First-principles data

Compound, Symmetry, System, Functional, Remark, Result
4H-silicon carbide, No. 186, "(Al_Si–F_C) defect complex, 4H polytype, Si(h) and C(k) sites, q = +1, S = 1/2, symmetry ~Cs", r2SCAN on HSE06 geometries, this charge is never the stable one, total spin population on the Al atoms 0.02 electrons; total spin population on the C atoms 0.19 electrons; total spin population on the F atoms 0.12 electrons; total spin population on the Si atoms 0.67 electrons
corundum (aluminium oxide), -, "(Mg_Al–Cu_i) defect complex, +1 charge state, S = 1/2, symmetry close to C1", PBEsol on HSE06 geometries, -, total spin population on the Al atoms 0.01 electrons; total spin population on the Cu atoms 0.57 electrons; total spin population on the Mg atoms 0.00 electrons; total spin population on the O atoms 0.43 electrons
wurtzite aluminum nitride, No. 186, "(Sc_Al–Ti_Al) defect complex, charge state -1, S = 1, approximately Cs symmetry", DD-PBE0 on HSE06 geometries, -, total spin population on the Al atoms 0.15 electrons; total spin population on the N atoms 0.23 electrons; total spin population on the Sc atoms 0.20 electrons; total spin population on the Ti atoms 1.42 electrons
wurtzite gallium(III) nitride, -, "(Al_Ga–Mn_Ga) defect complex, +1 charge state, S = 3/2, symmetry close to C1", PBEsol on HSE06 geometries, -, total spin population on the Al atoms 0.02 electrons; total spin population on the Ga atoms 0.13 electrons; total spin population on the Mn atoms 2.71 electrons; total spin population on the N atoms 0.15 electrons
β-silicon nitride, -, "(Al_Si–Al_Si) defect complex, -1 charge state, S = 1/2, symmetry close to Cs", hybrid DFT (HSE06), -, total spin population on the Al atoms 0.00 electrons; total spin population on the N atoms 1.00 electrons; total spin population on the Si atoms 0.01 electrons
HfZrO4, Pc, "Al on Hf's site next to F on O's site, polar orthorhombic phase, Hf and Zr in alternate (001) planes, charge +1, spin 1/2, on the O site with 2 Hf and 1 Zr at a mean 2.11 Å, about C1 symmetry", r2SCAN on HSE06 geometries, "a lower, rearranged state exists", total spin population on the Al atoms -0.01 electrons; total spin population on the F atoms 0.01 electrons; total spin population on the Hf atoms -0.01 electrons; total spin population on the O atoms 1.03 electrons; total spin population on the Zr atoms -0.02 electrons
h-boron nitride, -, "(Al_B–Be_B) defect complex, defect charge 0, spin quantum number S = 1/2, quasi-C1 symmetry, lattice fixed at experiment", PBEsol on HSE06 geometries, -, total spin population on the Al atoms 0.01 electrons; total spin population on the B atoms 0.04 electrons; total spin population on the Be atoms 0.01 electrons; total spin population on the N atoms 0.94 electrons
alpha-quartz silicon dioxide, -, "(Al_Si–Li_i) defect complex, +1 charge state, S = 1/2, symmetry close to C1", PBEsol on HSE06 geometries, "HSE06, which gave the structure, may spread the hole too far", total spin population on the Al atoms -0.01 electrons; total spin population on the Li atoms 0.00 electrons; total spin population on the O atoms 1.02 electrons; total spin population on the Si atoms -0.01 electrons
monoclinic zirconium oxide, No. 14, "(Al_Zr–Ta_Zr) defect complex, -1 charge state, S = 1/2, symmetry close to C1", hybrid DFT (HSE06), -, total spin population on the Al atoms 0.00 electrons; total spin population on the O atoms 0.25 electrons; total spin population on the Ta atoms 0.60 electrons; total spin population on the Zr atoms 0.15 electrons
C, Fd-3m, "Al on C's site next to Be on C's site, charge +1, spin 1, about C3v symmetry", r2SCAN on HSE06 geometries, -, total spin population on the Al atoms 0.08 electrons; total spin population on the Be atoms 0.02 electrons; total spin population on the C atoms 1.91 electrons
C-type yttrium(III) oxide, -, "(Al_Y–Ca_Y) defect complex, S = 1/2 center of charge 0 and roughly C1 symmetry, on one Y site coordinated by 6 O at 2.28 Å on average and another by 6 O at 2.28 Å on average", hybrid DFT (HSE06), "a lower, rearranged state exists", total spin population on the Al atoms -0.01 electrons; total spin population on the Ca atoms 0.00 electrons; total spin population on the O atoms 1.03 electrons; total spin population on the Y atoms -0.02 electrons
ZrSiO4, I41/amd, "Al on Si's site next to F on O's site, charge -1, spin 1/2, about Cs symmetry", DD-PBE0 on HSE06 geometries, -, total spin population on the Al atoms 0.00 electrons; total spin population on the F atoms 0.04 electrons; total spin population on the O atoms 0.18 electrons; total spin population on the Si atoms 0.02 electrons; total spin population on the Zr atoms 0.76 electrons
alpha-quartz germanium oxide, -, "(Al_Ge–Si_Ge) defect complex, net charge +1, spin quantum number 1, approx. C1 local symmetry", r2SCAN on HSE06 geometries, -, total spin population on the Al atoms -0.02 electrons; total spin population on the Ge atoms -0.02 electrons; total spin population on the O atoms 2.06 electrons; total spin population on the Si atoms -0.02 electrons
HfO2, Pca21, "Al on Hf's site next to a vacancy of O, charge +2, spin 1/2, on the O site with 4 Hf at a mean 2.18 Å, about C1 symmetry", DD-PBE0 on HSE06 geometries, the electron may be partly the host's own, total spin population on the Al atoms -0.01 electrons; total spin population on the Hf atoms -0.02 electrons; total spin population on the O atoms 1.03 electrons
tetragonal strontium titanium oxide, -, "(Al_Ti–H_i) defect complex, +1 charge state, S = 1/2, symmetry close to C1", PBEsol on HSE06 geometries, some of the distortion may be the host's own, total spin population on the Al atoms -0.01 electrons; total spin population on the H atoms 0.00 electrons; total spin population on the O atoms 1.05 electrons; total spin population on the Sr atoms -0.01 electrons; total spin population on the Ti atoms -0.03 electrons